| formula | functional | net Bader charge of the adsorbate [e] | ΔWF on adsorption, 0.93 nm² per adsorbate [eV] | highest-frequency harmonic mode of the adsorbate [cm^-1] |
|---|---|---|---|---|
| CH(ads) on Ru(10-11) | rev-vdW-DF2 | -0.60 | -0.15 | 2886 |